{"formula": "bare Ru(0001)", "case": "C atom (bonded to H, 2 C and Ru; one of 5 alike) of intact adsorbed Ru(EtCp)2, coverage 0.99 per nm²", "xc": "RPBE ΔSCF on r2SCAN+rVV10 geometries", "remark": "its lab check passed, but had no case like this; at best metastable, as a reacted form is lower; the hole is probably overscreened in this small cell; a charge-transfer final state, so the main line may lie higher", "C 1s core-level binding energy relative to EF (calibrated against one experimental peak) [eV]": 285.22}
{"formula": "bare Mo(110)", "case": "C atom (bonded to H, 2 C and Ru; one of 2 alike) of intact adsorbed RuCp2, coverage 0.89 per nm²", "xc": "r2SCAN ΔSCF on r2SCAN+rVV10 geometries", "remark": "its lab check passed, but had no case like this; partly dissociated, with a bond stretched by over 18%", "C 1s core-level binding energy relative to EF (calibrated against one experimental peak) [eV]": 284.18}
{"formula": "bare, unpassivated (100) TiN", "case": "C atom (bonded to H and 2 C; one of 5 alike) of intact adsorbed aniline, θ = 0.86 nm⁻²", "xc": "r2SCAN ΔSCF on r2SCAN+rVV10 geometries", "remark": "its lab check passed, but had no case like this", "C 1s core-level binding energy relative to EF (calibrated against one experimental peak) [eV]": 285.20}
{"formula": "hydroxylated m-HfO2(-111) with terminal and bridging OH coverages of 2.3 and 2.3 nm⁻²", "case": "C atom (bonded to H, 2 C and Mg, and to Hf of the surface) of intact adsorbed MgCp2, θ = 0.76 nm⁻²", "xc": "PBEsol ΔSCF on r2SCAN+rVV10 geometries", "remark": "its lab check passed, but had no case like this; partly dissociated, with a bond stretched by over 18%", "binding energy Eb of the carbon 1s level with respect to the vacuum level of the surface without adsorbates (calibrated to one measured line) [eV]": 288.57}